{"formula": "Sr2ZrTiO6", "sg": "I4/m", "case": "point defect Ca_{Sr}, 1 of 8 replaced", "xc": "r2SCAN", "lattice constant a [Å]": 5.633, "lattice constant c [Å]": 8.105, "mean distance from the doped site to its 12 nearest neighbours [Å]": 2.818, "change in volume per atom [%]": -0.717}
{"formula": "In5As2Sb3", "sg": "Cm", "xc": "PBE", "lattice constant a [Å]": 7.913, "lattice constant b [Å]": 4.572, "lattice constant c [Å]": 18.84}
{"formula": "Co4NiSi10", "sg": "C2/m", "case": "point defect Pt_{Co} (site 2 of 2), doped with 12.5% platinum", "xc": "PBE", "lattice constant a [Å]": 12.68, "lattice constant b [Å]": 3.822, "lattice constant c [Å]": 9.376, "mean distance from the doped site to its 8 nearest neighbours [Å]": 2.475, "change in volume per atom [%]": 2.441}
{"formula": "Cd2SeTe", "sg": "R3m", "case": "Au substituting for Cd (next to 3 Se and 1 Te), 1 in 14", "xc": "PBEsol", "lattice constant a [Å]": 4.408, "lattice constant c [Å]": 21.75, "change in volume per atom [%]": -1.139}